First-principles data

With harmonic transition-state theory on rev-vdW-DF2, we obtain for the reaction RuF* → Ru* + F* on Ru/Si-terminated CsCl-type RuSi(110) precovered with 14.4 Ru per nm² (in-plane cell area 0.97 nm²) (remark: this method missed its lab check on clean surfaces' barriers; the surface itself rearranges; the program warned about an electronic state) a log10(k_f/s⁻¹) at 200 °C of 5.0, a log10(k_f/s⁻¹) at 300 °C of 6.3, a log10(k_f/s⁻¹) at 400 °C of 7.2 and a log10 of the backward rate constant in site⁻¹ s⁻¹ at 300 °C and unit coverages of 5.4.
Calculations on H loss from SiH₂Cl₂* to give SiHCl₂* and H* on the Si-terminated (110) facet of Mo₃Si already carrying 7.4 Br adatoms per nm² (in-plane cell area 1.35 nm²) with harmonic transition-state theory on optB88-vdW//rev-vdW-DF2 (remark: the same calculation in rev-vdW-DF2 missed its lab check on clean surfaces' barriers; the saddle has no imaginary mode on a rigid slab; the layer rearranges into a higher form than its reference, and a lower one may exist) yield a log10(k_f/s⁻¹) at 200 °C of -2.0, a log10(k_f/s⁻¹) at 300 °C of 0.4, a log10(k_f/s⁻¹) at 400 °C of 2.0 and a log10 of the reactive sticking coefficient at 300 °C, neglecting site blocking by the layer of -12.3.
Calculations on AlH(CH₃)₂* → Al(CH₃)₂* + H* on Cl-precovered Al/Ir-terminated IrAl(110) (7.8 Cl/nm²) (in-plane cell area 1.02 nm²) with harmonic transition-state theory on r2SCAN+rVV10//rev-vdW-DF2 (remark: the same calculation in rev-vdW-DF2 missed its lab check on clean surfaces' barriers; an adsorbed state may be short-lived; it may split as it lands; the saddle has no imaginary mode on a rigid slab; the layer rearranges into a higher form than its reference, and a lower one may exist; the saddle is mainly another motion than the bond's breaking) yield a log10(k_f/s⁻¹) at 200 °C of 13.0, a log10(k_f/s⁻¹) at 300 °C of 13.1 and a log10(k_f/s⁻¹) at 400 °C of 13.1.
With harmonic transition-state theory on r2SCAN+rVV10//rev-vdW-DF2, we obtain for the dissociation of adsorbed Ti(CH₃)Cl₃ into adsorbed Ti(CH₃)Cl₂ and adsorbed Cl on the Si-terminated (021) surface of C49-TiSi₂ (indexed with a < c < b) (remark: the same calculation in rev-vdW-DF2 missed its lab check on barriers; an adsorbed state has a lower form, perhaps behind a barrier; DFT didn't follow the whole path) a log10(k_f/s⁻¹) at 200 °C of 10.8, a log10(k_f/s⁻¹) at 300 °C of 11.0 and a log10(k_f/s⁻¹) at 400 °C of 11.2.
With harmonic transition-state theory on optB88-vdW//rev-vdW-DF2, we obtain for the reaction Mo((CH3)3CN)2Cl2* → Mo((CH3)3CN)Cl2* + (CH3)3CN* on Mo(110) precovered with 3.4 C2H5 per nm² (in-plane cell area 1.75 nm²) (remark: the same calculation in rev-vdW-DF2 missed its lab check on clean surfaces' barriers; it may split as it lands; may be too fast, as any rise to the separated fragments isn't counted) a log10(k_f/s⁻¹) at 200 °C of 3.6, a log10(k_f/s⁻¹) at 300 °C of 5.0 and a log10(k_f/s⁻¹) at 400 °C of 6.0.
Calculations on the MoSi₂(110) surface step MoO₂Br₂(a) → MoO₂Br(a) + Br(a) (tetragonal phase, Mo/Si-terminated) with harmonic transition-state theory on rev-vdW-DF2 (remark: this method missed its lab check on barriers; it probably has a faster way to split) yield a log10(k_f/s⁻¹) at 200 °C of 11.0, a log10(k_f/s⁻¹) at 300 °C of 11.4, a log10(k_f/s⁻¹) at 400 °C of 11.6, a log10 of the backward rate constant in site⁻¹ s⁻¹ at 300 °C and unit coverages of 10.7 and a base-10 logarithm of the reactive sticking coefficient at 300 °C of 0.0.
With harmonic transition-state theory on optB88-vdW//rev-vdW-DF2, we obtain for the reaction Ru(EtCp)(dmpd)* → Ru(CH3C(CH)CHC(CH2)CH3)(EtCp)* + H* on Ru(10-15) precovered with 5.9 CO per nm² (1.69 nm² cell, dmpd: 2,4-dimethylpentadienyl) (remark: the same calculation in rev-vdW-DF2 missed its lab check on clean surfaces' barriers; the barrier may be too high, as the path starts above the reactants' lowest state; may be too fast, as any rise to the separated fragments isn't counted) a log10(k_f/s⁻¹) at 200 °C of 12.2, a log10(k_f/s⁻¹) at 300 °C of 12.6 and a log10(k_f/s⁻¹) at 400 °C of 12.9.
Calculations on the reaction Ru(C6H6)(chd)* → Ru(cyclo[CH2CHCHCHCHCH])(C6H6)* + H* on Al-terminated RuAl(100) precovered with 14.9 Al per nm² (1.61 nm² cell, chd: 1,3-cyclohexadiene) with harmonic transition-state theory on RPBE//rev-vdW-DF2 (remark: the barrier may be too high, as the path starts above the reactants' lowest state; the layer is metastable; the barrier may be too low, as DFT didn't follow the whole path; may be too fast, as any rise to the separated fragments isn't counted; the reactant is unbound in this method, so this means little) yield a log10(k_f/s⁻¹) at 200 °C of 4.2, a log10(k_f/s⁻¹) at 300 °C of 5.5 and a log10(k_f/s⁻¹) at 400 °C of 6.4.
Calculations on the reaction cyclo[CH₂CH₂CH₂CH₂CH₂CH₂CH₂CH]* → cyclo[CH₂CH₂CH₂CH₂CH₂CH₂CHCH]* + H* on Al/Cu-terminated η2-CuAl(001) (axes b < c < a) with harmonic transition-state theory on optB88-vdW//rev-vdW-DF2 (remark: the same calculation in rev-vdW-DF2 missed its lab check on barriers) yield a log10(k_f/s⁻¹) at 200 °C of 3.3, a log10(k_f/s⁻¹) at 300 °C of 5.0, a log10(k_f/s⁻¹) at 400 °C of 6.3 and a log10 of the backward rate constant in site⁻¹ s⁻¹ at 300 °C and unit coverages of 4.7.
With harmonic transition-state theory on RPBE//rev-vdW-DF2, we obtain for the reaction CH2* → CH* + H* on Si/Ti-terminated Ti5Si3(0001) (remark: the program warned about an electronic state) a log10(k_f/s⁻¹) at 200 °C of 8.2, a log10(k_f/s⁻¹) at 300 °C of 9.0, a log10(k_f/s⁻¹) at 400 °C of 9.5 and a log10 of the backward rate constant in site⁻¹ s⁻¹ at 300 °C and unit coverages of 0.0.
With harmonic transition-state theory on optB88-vdW//rev-vdW-DF2, we obtain for the reaction Pt(CH3)3(Cp)* → Pt(CH3)3* + (Cp)* on Si-terminated PtSi(011) (axes b < a < c) precovered with 15.8 Si per nm² (in-plane cell area 1.58 nm²) (remark: the same calculation in rev-vdW-DF2 missed its lab check on clean surfaces' barriers; the search may have missed a lower arrangement of the layer; DFT didn't follow the whole path; may be too fast, as any rise to the separated fragments isn't counted) a log10(k_f/s⁻¹) at 200 °C of 8.2, a log10(k_f/s⁻¹) at 300 °C of 8.9, a log10(k_f/s⁻¹) at 400 °C of 9.3 and a base-10 logarithm of the reactive sticking coefficient at 300 °C of -2.7.
Calculations on CH₃ loss from Si(CH₃)₂(OC(CH₃)(CHC(CH₃)(O)))* to give Si(CH₃)(OC(CH₃)(CHC(CH₃)(O)))* and CH₃* on Pt(111) with harmonic transition-state theory on optB88-vdW//rev-vdW-DF2 (remark: the same calculation in rev-vdW-DF2 missed its lab check on barriers) yield a log10(k_f/s⁻¹) at 200 °C of 6.7, a log10(k_f/s⁻¹) at 300 °C of 7.7, a log10(k_f/s⁻¹) at 400 °C of 8.4 and a log10 of the backward rate constant in site⁻¹ s⁻¹ at 300 °C and unit coverages of 2.7.